DFT results

* InGaAlSb₃ in Cm, no. 8, -1.5% uniaxial deformation along [001]: SevenNet-0 (machine-learned potential) E_strained − E_unstrained 0.708 meV atom⁻¹, axial stress under uniaxial loading (tensile positive) -0.461 GPa
* MgPd2Ag in F-43m: optB88-vdW average volume per atom 16 Å^3/atom
* CoAu₃Al₄ in P3̄m1, no. 164, constrained to the CoAu₃Sn₄ lattice: OFR2 DOS within ~0.2 eV of EF 0.596 states/eV per atom
* PtAu₃Pd₃Al in C2/c, no. 15: EAM (force field) lowest Γ-point phonon frequency excluding acoustic modes (imaginary reported as negative) 53.30 cm⁻¹
* Cd4Se3Te in Cm, +2.4% biaxial strain in the (100) plane, other dimensions held: vdW-DF-cx harmonic average of the effective mass of holes over crystal directions 0.170 m0, E_strained − E_unstrained 11.33 meV atom⁻¹, average in-plane stress (tensile positive) 2.405 GPa
* MoMn₃Te₄ in P4̄3m, no. 215: MACE-MPA-0 (machine-learned potential) average volume per atom 28 Å^3/atom
* SrAg₂SnS₃Se in P1, no. 1, -0.75% uniaxial deformation along [010]: r2SCAN E_strained − E_unstrained 0.188 meV atom⁻¹, axial stress under uniaxial loading (tensile positive) -0.278 GPa
* Ba2BiTaO6 in C2/m: SevenNet-0 (machine-learned potential) average volume per atom 16 Å^3/atom
* BaMn₂PSb in I4mm, no. 107, constrained to the BaMn₂PAs lattice: PBEsol magnetic moment 0.6 Bohr magnetons per atom
* Mo₃Rh₄Ir in Cmm2, no. 35: PET-OMat-S (machine-learned potential) lowest Γ-point phonon frequency excluding acoustic modes (imaginary reported as negative) 89.87 cm⁻¹
* PbZn₄S₃Se₂ in Imm2, no. 44: HSE06 enthalpy of formation -0.8 eV per atom
* AuScO₂ in R3̄m, no. 166: PBEsol C13 119.1 GPa, C33 386.2 GPa, C44 18.50 GPa, Poisson's ratio (Voigt–Reuss–Hill average) 0.368, aggregate compressional wave velocity VP 4.985 km/s, transverse acoustic velocity vT in polycrystalline form 2.275 km/s
* MgCo2 in Fd-3m: LDA+SOC magnetic moment 0.8 Bohr magnetons per atom
* Sc₂BiSb in P6₃/mmc, no. 194: r2SCAN DOS within ~0.4 eV of EF 0.230 states/eV per atom, ΔE relative to the P3m1 ordered structure (25% unlike pairs) -5.763 meV atom⁻¹
* BiCrI₆ in C2, no. 5: LAK (remark: doubtful: it includes the strain energy of another functional's geometry) enthalpy of formation -0.7 eV per atom
* Nb₂MoAl₇Co in Cm, no. 8: PET-OMat-S (machine-learned potential) enthalpy of formation -0.3 eV per atom